DFT results

At the r2SCAN level, an O atom (neighbours Ga at 1.80 Å (which has 4 O), Zn at 2.08 Å (4 O), In at 2.12 Å (5 O)) in amorphous 4:2:3 indium-gallium-zinc oxide (quenched structure 6, no defects) (remark: not checked against measurements; a learned potential made the glass) shows an initial-state O 1s core-level binding energy shift relative to the O average in the defect-free film of 0.25 eV.

At the PBE0-D3(BJ) on r²SCAN+rVV10 geometries level, one Ar atom in amorphous phase of ZrO2 (at the bottleneck of one simulation cell, within a ring of 5 Zr and 5 O, centered 0.95 Å from the nearest atom of the unperturbed glass, shortest contact Ar···O 2.41 Å) (remark: not checked against measurements; a learned potential made the glass; bonds of the glass change; a lower path may be missing) shows a percolation barrier for permeation through the glass, measured from the free gas of 5.19 eV and a bottleneck energy of the easiest diffusion path through the glass, relative to the most stable site of 4.00 eV.

According to LAK on r²SCAN geometries, ZnO (space group P63mc) doped with 2.6×10²¹ cm⁻³ H (6.25% of the O sublattice) (ordered neutral dopants, r2SCAN lattice parameters of the pristine host, site symmetry 3m, spin-orbit coupling neglected) (remark: not checked against measurements; another form is close in energy, and other methods may prefer it) has a shift of the lowest VBM sublevel (doped − undoped) of -0.562 eV, a VBM spectral weight (lowest split component) of 8 %, a ΔE on doping of the 2nd-lowest split VBM level of -0.047 eV and a spectral weight of the second-lowest VBM-derived level of 76 %.

According to ωB97M-V//ωB97X-D3(BJ), gaseous Rh(NH2) (name: amidorhodium) (remark: not checked against measurements) has a vertical IP of 7.51 eV and an adiabatic ionisation potential (AIP) of 7.52 eV.

At the PBEsol level, the [1-11]-oriented step edge on the (110) face of cubic AlRu (Pm-3m, no. 221) (unreconstructed monatomic step, vicinal (3 2 -1) surface, terrace width 6.1 Å, Al atom with coordination number 10 (cutoff 3.09 Å)) shows a displacement u⊥ from the bulk lattice site (normal to the vicinal plane, positive outwards) of -0.04 Å and an average bond length change relative to bulk of -0.8 %.

According to scalar-relativistic ωB97M-V, an isolated pair of neutral N and Os atoms (lowest electronic state found, relative to the separate atoms) (remark: not checked against measurements; lacks spin-orbit coupling, which matters here) has an interaction energy at a separation of 0.8 Å of 133.2 eV, an interaction energy at a separation of 0.9 Å of 72.78 eV, an interaction energy at a separation of 1 Å of 38.52 eV, an interaction energy at a separation of 1.1 Å of 18.65 eV, an interaction energy at a separation of 1.2 Å of 7.051 eV and an interaction energy at a separation of 1.3 Å of 0.450 eV.

According to HISS, hydrogen interstitial in melt-quenched amorphous InGaZnO4 (3 K/ps) (sample average) (remark: a learned potential made the glass; not checked against measurements) has an E_CBM − ε(+1/-1) for the lowest-energy site at each q (hydride only at q = -1) of -0.52 eV.

According to HSE06 on r²SCAN geometries, an O atom (bonded to 1 In and 2 Ga at 1.81 to 2.07 Å) in amorphous 2:2:1 indium-gallium-zinc oxide (quenched structure 1, no defects) (remark: such values missed their lab check; a learned potential made the glass) has a NQCC C_Q for ¹⁷O of 5.87 MHz.

According to RPBE, the [010](101) symmetrical tilt boundary in β-tin (remark: the same calculation in r2SCAN missed its lab check; sensitive to the k-points) has a GB energy of 0.078 J/m^2.

At the optB88-vdW//r²SCAN+rVV10 level, an inhibitor layer of butylphosphonic acid (bound by BuPO3H2 → PC4H10O3* + H*) on AlN(0001) surface terminated by NH2 on three quarters of the top Al and by NH3 on the remaining quarter (surface cell area 1.00 nm²) (remark: r2SCAN+rVV10 missed its lab check on layers' densities and losses; the polar slab has an unscreened field; this layer may not form) shows a number of molecules per unit area at saturation (until sites run out or further molecules gain over 0.5 eV less than the first) of 4.0 molecules per nm².

At the r²SCAN+rVV10 level, (cyclopentadienyl)tris(dimethylamido)hafnium adsorbed on a full inhibitor layer of butylamine (bound by BuNH2 → C4H10N* + ½ H2; 6.1 per nm²), less one molecule per cell, on clean Cu(111) (surface cell area 1.48 nm²) shows an interatomic distance of the closest molecule–inhibitor hydrogen–hydrogen pair of 2.19 Å, a h(Hf) of the precursor above the uppermost heavy atom of the unperturbed layer of 3.4 Å and a net Bader charge of the adsorbed molecule of 0.00 e.

At the PBE0-D3(BJ)//ωB97X-D3(BJ) level, the gas-phase dissociative electron attachment e⁻ + ZnCl(Me-amd) → Zn(Me-amd)⁻ (rearranged) + Cl (Me-amd: N,N'-dimethylacetamidinato) (remark: not checked against measurements) shows a 0 K thermochemical threshold energy of 3.34 eV.